Compound	System	Functional	Result
the first intermediate in the aqueous cleavage of the In-O bond of In(OH)2(H2O)-OSn(OH)3 (a cluster model of an oxide of In, Ga, Zn or Sn, such as IGZO or ITO) by oxalic acid	3 further explicit waters, etchant at 1 mol/L, a path on which the metal first binds the new group; at this point: with the bond whole and a new group other than water on the metal	ωB97M-V/SMD//B3LYP-D4	Wiberg bond index of the In–O bond to the leaving group 0.47; IAO charge on the central In atom 1.69 e; IAO-derived partial atomic charge on the O being displaced -0.88 e
first transition state in the aqueous cleavage of the In-O bond of In(OH)2(H2O)-OZn(OH)(H2O)2 (a cluster model of an oxide of In, Ga, Zn or Sn, such as IGZO or ITO) by H2O2 (keeping its O-O bond)	3 further explicit waters, etchant at 1 mol/L, a path on which the metal first binds the new group; at this point: In-O forms	ωB97M-V/SMD//B3LYP-D4	Wiberg bond index of the In–O bond to the leaving group 0.41; IAO charge on the central In atom 1.58 e; IAO-derived partial atomic charge on the O being displaced -1.00 e; forming-bond In–O Wiberg index 0.08
the first intermediate in the aqueous cleavage of the In-O bond of In(OH)2(H2O)-OZn(OH)(H2O)2 (a cluster model of an oxide of In, Ga, Zn or Sn, such as IGZO or ITO) by HF2⁻	3 further explicit waters, etchant at 1 mol/L, a path on which the metal first binds the new group; at this point: with the bond whole and a new group other than water on the metal	ωB97M-V/SMD//B3LYP-D4	Wiberg bond index of the In–O bond to the leaving group 0.40; IAO charge on the central In atom 1.59 e; IAO-derived partial atomic charge on the O being displaced -0.99 e; Wiberg bond index (WBI) for the new In-F bond 0.36
first intermediate in the aqueous cleavage of the In-O bond of In(OH)2(H2O)-OZn(OH)(H2O)2 (a cluster model of an oxide of In, Ga, Zn or Sn, such as IGZO or ITO) by oxalic acid	3 further explicit waters, etchant at 1 mol/L, a path on which the metal first binds the new group; at this point: with the bond whole and a new group other than water on the metal	ωB97M-V/SMD//B3LYP-D4	Wiberg bond index of the In–O bond to the leaving group 0.40; IAO charge on the central In atom 1.53 e; IAO-derived partial atomic charge on the O being displaced -1.01 e